First-principles data

[DFT-r2SCAN] amorphous InGaZnO₄ cooled from the melt at 3 K/ps, Ga atom (with a share of the trapped electrons; neighbours O at 1.86, 1.92 and 1.99 Å; nearest metal In at 2.73 Å; 1.74 Å from the defect) at an O vacancy holding one H (charge -1; as H on metal; the missing O was bonded to 2 In and 1 Ga; nearest metals Ga at 1.7 Å, In at 1.8 Å, In at 2.2 Å, Ga at 3.3 Å and Zn at 3.5 Å) (remark: such values missed their lab check; a learned potential made the glass; it may ionize in a larger cell; metals trap two of the electrons, and in HSE06 such forms are almost never as stable as charge +1; the sign means little, as η is near 1): ⁷¹Ga quadrupole coupling constant (C_Q) = 21.6 MHz, quadrupolar asymmetry parameter ηQ = 0.93
[HSE06 ΔSCF on r2SCAN geometries] amorphous In-Ga-Zn oxide (In:Ga:Zn = 1:1:2), O atom (neighbours Zn at 1.98 Å (which has 4 O), In at 2.12 Å (4 O), In at 2.12 Å (6 O), In at 2.35 Å (5 O); 3.92 Å from the defect) at interstitial H (charge -1; as H on metal; nearest metals In at 1.8 Å, In at 1.9 Å, Zn at 2.2 Å, Zn at 2.9 Å and Zn at 3.2 Å) (remark: not checked against measurements; a learned potential made the glass; usually not the lowest form at this charge; includes a lasting rearrangement of the glass; without the cell's charged background, about 0.2 eV higher per unit of positive charge): ΔBE(O 1s) relative to the O mean in the defect-free film = -0.13 eV
[PBE0-D3(BJ)//ωB97X-D3(BJ)] gaseous HfCp2Cl⁻, singlet, anion of: chlorobis(cyclopentadienyl)hafnium: singlet–triplet splitting ΔEST (triplet minus singlet, no ZPE) = 0.13 eV
[RPBE on r2SCAN geometries] CuAl₂ [I4/mcm], Ge substituting for Cu (Ge_Cu) (remark: not checked against measurements): Ge impurity formation energy, referenced to bulk Ge and bulk Cu = 1.02 eV
[scalar-relativistic Hartree-Fock] pair of neutral V and Ba atoms in vacuum, unrestricted formalism, lowest electronic state obtained (remark: unlike r2SCAN's): excess of α over β electrons at an interatomic distance of 1.3 Å = 5, excess of α over β electrons at an interatomic distance of 1.4 Å = 5, excess of α over β electrons at an interatomic distance of 1.5 Å = 5, excess of α over β electrons at an interatomic distance of 1.6 Å = 5
[optB86b-vdW] a parallel bilayer of WSe2 in AbA BcB stacking, at +1% biaxial strain, sites lettered from the bottom, anions in capitals (remark: not checked against measurements; sensitive to the choice of valence shells): interlayer distance between facing atomic planes = 3.181 Å
[RPBE//rev-vdW-DF2] the reaction cyclo[C(CH2CH3)(SiI3)CHCHCHCH]* → cyclo[C(CH2CH3)(SiI2)CHCHCHCH]* + I* on Si-terminated IrSi(011) (axes b < a < c) (remark: not checked against measurements): reaction energy at infinite separation of the adsorbed species = -1.66 eV
[r2SCAN ΔSCF on HSE06 geometries] cation-terminated In₀.₅Ga₀.₅As(001)/Al₂O₃ heterostructure, O atom (bonded to 3 Al at 1.77 to 1.80 Å; 5.1 Å into the amorphous Al2O3 from the interface) in a stack (remark: atoms' shifts narrowly missed their lab check; one small model of the interface; the alloy is an ordered stand-in): O 1s binding energy shift relative to the average inside the amorphous Al₂O₃ = 0.39 eV
[optB88-vdW//rev-vdW-DF2] elementary step *AlH(N(CH₃)₃) → *Al(N(CH₃)₃) + *H on the Al/Ir termination of IrAl(110) (remark: the same calculation in rev-vdW-DF2 missed its lab check; a bond is so stretched that an adsorbate may be little more than its pieces): activation energy from the adsorbed reactant = 0.10 eV
[optB88-vdW//rev-vdW-DF2] the reaction MoCl5* → MoCl4* + Cl* on Mo(110) precovered with 14.3 Zn per nm², 1.12 nm² cell (remark: the same calculation in rev-vdW-DF2 missed its lab check on clean surfaces' barriers): activation energy from the adsorbed reactant = 0.12 eV, TS energy vs. gas-phase reactant = -2.75 eV
[optB88-vdW//rev-vdW-DF2] CH₃CHC(O)CHCHCHC* + O* → CH₃CHC(O)CCHCHC* + OH* step on the (111) surface of Ir (remark: not checked against measurements): reaction energy at infinite separation of the adsorbed species = 0.44 eV
[LAK] Pt₅Ga₃ [Cmmm], r2SCAN-relaxed structure, c < a < b (remark: the lattice has imaginary phonons at 295 K in one or more functionals): average carrier speed at the Fermi level = 7.35 ×10⁵ m/s
[HSE06 ΔSCF on r2SCAN+rVV10 geometries] TiO₂(101) (anatase, clean surface), surface O atom (bonded to 2 Ti, and to Mo of the adsorbate; level with the adsorbate-free surface's top heavy atom) beside intact adsorbed MoO2Cl2, coverage 0.86 × 10¹⁴ cm⁻² (remark: its lab check passed, but had no case like this; partly dissociated, with a bond stretched by over 18%): EB(O 1s) (adsorbate-free surface E_vac = 0, calibrated to one experimental line) = 536.33 eV, O 1s core-level shift with respect to the substrate line = 0.68 eV
[DFT-HSE06] zinc-blende CdS, C substituting for S (C_S): E_ZPL (hole capture, initial charge -1) = 1.18 eV, dFC (hole capture, initial charge state -1) = 0.47 eV, mean phonon energy ħω for hole capture at q = -1 = 23 meV, lower bound on the HR factor for hole capture at charge -1 = 20.2, classical energy barrier for hole capture by multiphonon emission at charge -1 = 0.27 eV, luminescence peak if a centre of charge -1 captures a hole radiatively = 0.71 eV
[RPBE//rev-vdW-DF2] SiCH₃/Ru(0001) (remark: the same calculation in rev-vdW-DF2 missed its lab check): energy of formation from CH₄(g), SiH₄(g) and H₂(g) = -1.00 eV
[ωB97X-D3(BJ)] reactant complex of the gas-phase oxidative addition Ru(Me-amd)2(CO) + H2O → RuH(Me-amd)2(OH)(CO), singlet; Me-amd: N,N'-dimethylacetamidinate: entropy relative to the separated reactants at 298 K and 1 bar = -174.6 J/(mol K), net Hirshfeld charge on the first reactant moiety = -0.09 e
[HSE06-D3(BJ)//r2SCAN+rVV10] a-Ta₂O₅ (4.7 OH/nm²), reaction O-H* + HfCp2Me2 → O-Hf(C5H5)Me2* + CpH (HfCp2Me2 = bis(cyclopentadienyl)dimethylhafnium), slab cell with a surface area of 1.27 nm² (remark: not checked against measurements; one patch of a glass that a learned potential made; the slab has a lower form): reaction energy from the separated reactants to the adsorbed products = -1.54 eV, energy of the separated products relative to the separated reactants = -0.67 eV, ΔEr for non-interacting reactants going to non-interacting products, with the surface annealed = -0.87 eV, E_des of the gaseous product = 0.87 eV
[HISS] diamond-cubic Ge [Fd-3m], Ir on Ge's site, net spin 0 μB at charge +1 and 1 μB at charge 0 (remark: such values missed their lab check): vertical transition energy for radiative electron capture, initial charge state +1 = 0.56 eV, E_abs for electron photoemission to the conduction band from q = 0 (vertical) = 0.82 eV, vertical emission energy for radiative capture of a hole by the defect in charge state 0 = 0.24 eV, vertical excitation energy from the VBM to the defect level, initial charge state +1 = 0.50 eV
[HSE06 ΔSCF on r2SCAN geometries] amorphous indium-zinc oxide (1:1 In:Zn), In atom (with a share of the trapped electrons; neighbours O at 2.21, 2.27, 2.36 and 2.41 Å; nearest metal Zn at 2.82 Å; 1.48 Å from the defect) at an O vacancy (charge 0; the missing O was bonded to 1 In and 3 Zn; nearest metals In at 1.5 Å, Zn at 1.7 Å, Zn at 2.4 Å, Zn at 2.4 Å and In at 3.4 Å) (remark: not checked against measurements; a learned potential made the glass): ΔBE(In 3d) relative to the In mean in the defect-free film = -0.22 eV
[B2GP-PLYP-D3(BJ)//ωB97X-D3(BJ)] gas-phase dissociative ionization e⁻ + V(iPr)Cl3 → V(iPr)Cl2 + Cl⁺ + 2 e⁻ (remark: not checked against measurements; spin-contaminated): thermochemical onset at 0 K = 16.20 eV
[DFT-PBEsol] Mn-doped tetragonal (P42/nmc) ZrO₂ with Mn on 3.12% of cation sites and compensating vacancies on 1.56% of O sites, no applied stress, one SQS realization with cell contents Zr₃₁MnO₆₃ (remark: the same calculation in r2SCAN+rVV10 missed its lab check): energy difference from the polar Pca2_1 phase, E − E(Pca2_1) = 17.6 meV per formula unit
[RPBE on r2SCAN geometries] Ti2AlC [P63/mmc], interstitial Cu (remark: not checked against measurements): Cu defect formation energy (reference: elemental bulk Cu) = 0.35 eV
[DFT-r2SCAN] an O vacancy holding one H in amorphous In-Zn oxide (In:Zn = 1:5), charge +1, with H bonded to Zn at 1.68 Å, In at 2.21 Å, and 2.59 Å from the nearest O (remark: a learned potential made the glass; this method's wavenumbers just missed their lab check): harmonic ν_max of H = 1425 cm-1, Bader charge of H = -0.49 e
[HSE06 on r2SCAN+rVV10 geometries] oxygen-deficient Ca-doped rutile TiO₂ (1 Ti-site Ca and 1 O vacancy in 16 f.u.), lowest arrangement found, stress-free, space group Fmm2 (remark: not checked against measurements; the rutile cell can't hold a distortion that may lower it): computed band-gap energy = 3.58 eV
[CCSD(T)//ωB97X-D3(BJ)] gas-phase EI fragmentation pathway BF₂Br + e⁻ → BFBr + F⁺ + 2e⁻ (remark: not checked against measurements): thermochemical onset at 0 K = 24.50 eV
[HSE06-D3(BJ)//r2SCAN+rVV10] H-terminated InP(001)-(2×2), reaction In(CH3)3(g) + H* → In(CH3)2* + CH4(g) (exchange with a surface group; the molecule's C atom bonds to the surface group's H atom, and the rest of the molecule stays on the surface) at a surface P atom, one hydrogen bonded to each dimer, in-plane cell area 1.39 nm² (remark: not checked against measurements): Ea from the adsorbed state = 1.05 eV, ETS relative to separated reactants = -0.11 eV, reverse barrier from the adsorbed products = 1.33 eV
[DFT-HSE06] O_i near the a-Al₂O₃/a-InGaZn₄O₇ interface, 2.3 Å from interface 2 in a-Al₂O₃, bonded to 3 Al for q = 0 and to 3 Al for q = -2 (remark: one site in one model; the defect moves or rebonds away from this site; not converged with the cell's size; this method missed its lab check): thermodynamic charge-state transition energy (0/-2) measured from the valence band top of amorphous InGaZn₄O₇ = 1.64 eV, trap level (0/-2) below EC of a-InGaZn₄O₇ = 0.84 eV, thermodynamic charge-state transition energy (0/-2) measured from the valence band top of amorphous Al₂O₃ = 1.61 eV, trap level (0/-2) below EC of a-Al₂O₃ = 3.83 eV
[PBE0-D3(BJ)//ωB97X-D3(BJ)] CO⁺ + CoI(CO) + 2e⁻ fragmentation channel of gas-phase CoI(CO)₂ under electron impact (remark: not checked against measurements): thermochemical onset at 0 K = 15.02 eV
[PBE0-D3(BJ)/SMD//B3LYP-D4 with no outer waters] aqueous conversion of [Co(NH3)3(H2O)3]²⁺ (octahedral, quartet) to [Co(NH3)3(H2O)2]²⁺ (trigonal bipyramidal, quartet), balancing H2O in the liquid state (remark: not checked against measurements): standard Gibbs energy change (ΔG°, 25 °C) = 2.9 kJ/mol
[one-shot HSE06 on r2SCAN+rVV10 orbitals and geometries] substrate-free HfO₂ film with a thickness of 6 cation layers, cut parallel to the (010) plane of the polar Pca21 crystal, P ∥ c, 2 H₂O(ads) per face, 26 Å² cell (remark: not checked against measurements; sensitive to the arrangement of H): ionisation energy change ΔIE from the bare film (bulk band-edge reference, two-face average) = -0.59 eV
[HSE06 (partly with r2SCAN force constants) + T-matrix and Boltzmann transport] beta-Ga₂O₃, Sb substituting for Ga (Sb_Ga), 1×10²⁰ cm⁻³ defects of charge +2 on octahedral gallium sites, 300 K, within the RTA, free-carrier scattering omitted (remark: the same calculation in r2SCAN missed its lab check on dopants that give free carriers; the defect's scattering is probably a little low): frequency below which phonons carry 50% of the heat = 2.1 THz, cutoff phonon mean free path for 50% accumulation of κ_lat = 74 nm
[RPBE on r2SCAN geometries] Cu [Fm-3m], Bi replacing Cu at the peak of the γ-surface path for a 1/6[11-2] displacement on (111) (remark: not checked against measurements): segregation energy at the site closest to the fault plane (negative = bound) = -0.193 eV